Computed values

We ran r²SCAN+rVV10 on beta-germanium disulphide [P2₁/c] and found that its net moment is 0.0 μB per atom.

When Ca4Ga6O12(O2) [Fmm2] is calculated with HSE06 hybrid DFT, the net moment is 0.0 μB per atom.

When lithium calcium orthosilicate [I-42m] is calculated with r²SCAN+rVV10, the net moment is 0.0 μB per atom.

When Cs2RbGaO3 [C2/m] is calculated with r2SCAN meta-GGA, the net moment is 0.0 μB per atom.

We ran r2SCAN meta-GGA on Ta2CSe [P-3m1] and found that its net moment is 0.0 μB per atom.

We ran r2SCAN meta-GGA on Ni₃Rh₂ intermetallic [Immm] and found that its net moment is 0.9 μB per atom.

When TlReO₃ (thallium rhenium oxide) [C2/c] is calculated with r²SCANh, the net moment is 0.0 μB per atom.

When aluminum chloride oxide [Pmmn] is calculated with r²SCAN+rVV10, the net moment is 0.0 μB per atom.

When Li₂Mg₃HfW₂O₁₂ [R3] is calculated with r²SCAN+U, the net moment is 0.0 μB per atom.

We ran HSE06+D3 on TlBi₄In₆AlS₁₈ [Pm] and found that its net moment is 0.0 μB per atom.

We ran r2SCAN meta-GGA on La2AlRhO6 [Pmc21] and found that its net moment is 0.0 μB per atom.

When CrSi₂N₄ [R3m] is calculated with r2SCAN meta-GGA, the net moment is 0.0 μB per atom.

When Bi₃GeVMoO₁₂ [P1] is calculated with r2SCAN meta-GGA, the net moment is 0.0 μB per atom.

We ran r2SCAN meta-GGA on ScNi₃B₂ (scandium nickel boride) [P6/mmm] and found that its net moment is 0.0 μB per atom.

We ran r2SCAN meta-GGA on SnP₂O₆F₂ [P-3] and found that its net moment is 0.0 μB per atom.

When CuMnSe₂ (copper manganese selenide) [R3m] is calculated with r2SCAN meta-GGA, the net moment is 1.0 μB per atom.

We ran r2SCAN meta-GGA on LuY12Mg45 [R3m] and found that its net moment is 0.0 μB per atom.

When Ca₂₄PdSn₃O₃₂ (calcium palladium tin oxide) [Pm-3m] is calculated with r²SCANh, the net moment is 0.0 μB per atom.

We ran r2SCAN meta-GGA on Ba₃Mo₂O₉ (barium molybdenum oxide) [R-3c] and found that its net moment is 0.0 μB per atom.

When TiMo₂In₂C₂ (titanium molybdenum indium carbide) [P6₃/mmc] is calculated with DFT (PBEsol), the net moment is 0.0 μB per atom.

When cadmium monosulfide [P6₃/mmc] is calculated with r²SCAN+rVV10, the net moment is 0.0 μB per atom.

We ran rev-vdW-DF2 on Al₃RhS₆ (aluminum rhodium sulfide) [R3] and found that its net moment is 0.0 μB per atom.

When CaY4N4 [I4/m] is calculated with r2SCAN meta-GGA, the net moment is 0.0 μB per atom.

We ran r2SCAN meta-GGA on LiSc₄Al₃ intermetallic [P4/mmm] and found that its net moment is 0.0 μB per atom.